First-principles data

With HSE, we obtain for Zr substituting for Nb in Nb3Te4 (P63/m) (1 in 12) a density of states within about 0.4 eV of the Fermi level of 0.267 states/eV per atom.

Calculations on the (100) face of V7Cr intermetallic (I4/mmm, #139) (film 10.4 angstroms in thickness) with r²SCAN yield a work function of 4.87 eV.

Calculations on Al4SSe5 (Cm, #8) with r²SCAN yield an electron effective mass of 0.38 m_e.

Calculations on Hf replacing Zr (site 2 of 3) in Zr3Al2 intermetallic (P42/mnm, #136) (1 out of 24) with r²SCAN yield a density of states within about 0.4 eV of the Fermi level of 0.937 states/eV per atom.

Calculations on the (010) face of palladium boride (Pd2B) (Pnnm, #58) (film 5.1 angstroms in thickness) with HSEsol (remark: doubtful: it includes the strain energy of another functional's geometry) yield a surface energy of 1.91 J/m2.

Calculations on Al replacing B in tungsten iron boride (W2FeB2) (P4/mbm, #127) (1 out of 12) with vdW-DF-cx yield a density of states within about 0.4 eV of the Fermi level of 0.541 states/eV per atom, a spin polarisation near the Fermi level of -27.11 %, a net spin moment of the cell of 10.17 μB and a largest spin moment on one atom of 1.699 μB.

With GGA-PBEsol, we obtain for Rh3CoGa4 intermetallic (P4/mmm, #123) a transverse speed of sound in a polycrystal of 2.797 km/s and an elastic Debye temperature of 397.4 K.

With r2SCAN+D3(BJ)-ATM, we obtain for the (101) face of anatase O2Ti (film 7.0 angstroms in thickness) a surface energy of 0.74 J/m2. When O2Ti (anatase, I41/amd) is measured, the mean surface energy is 0.74 J/m² (anhydrous surface).